Calculated properties

According to r2SCAN+rVV10, a short-circuited ZrN(111)/HfO2(001)/ZrN(111) capacitor with a polar Pca2_1 film and N-terminated electrodes (8 cation planes thick, rock-salt ZrN strained to fit the film, abrupt single-domain model, polarization counted from cubic fluorite, at the interface that the polarization points toward) (remark: not checked against measurements; the electrode is strained by up to 6.9%; an electrode reconstructed) has an area-normalised count of contacts from film oxygen to electrode zirconium of 3.8 per nm², a minimum distance between O in the film and Zr in the electrode of 2.19 Å, a mean interfacial bond length between film O and electrode Zr of 2.19 Å, an area-normalised count of contacts from film hafnium to electrode nitrogen of 19.1 per nm², a minimum distance between Hf in the film and N in the electrode of 2.31 Å and a mean interfacial bond length between film Hf and electrode N of 2.61 Å. At the r2SCAN+rVV10 level, a short-circuited Zr(0001)/Hf0.5Zr0.5O2(001)/Zr(0001) capacitor with a polar Pca2_1 film (8 cation planes thick, ordered alloy, hcp Zr strained to fit the film, abrupt single-domain model, polarization counted from cubic fluorite, at the interface that the polarization points toward) (remark: not checked against measurements; the electrode is strained by up to 6.6%; an electrode reconstructed) shows an area-normalised count of contacts from film oxygen to electrode zirconium of 15.1 per nm², a minimum distance between O in the film and Zr in the electrode of 2.18 Å, a mean interfacial bond length between film O and electrode Zr of 2.28 Å, an areal number density of zirconium–zirconium contacts between film and electrode of 18.9 per nm², a shortest interatomic distance between zirconium in the film and zirconium in the electrode of 3.05 Å and a mean interatomic distance for film–electrode Zr···Zr contacts of 3.53 Å.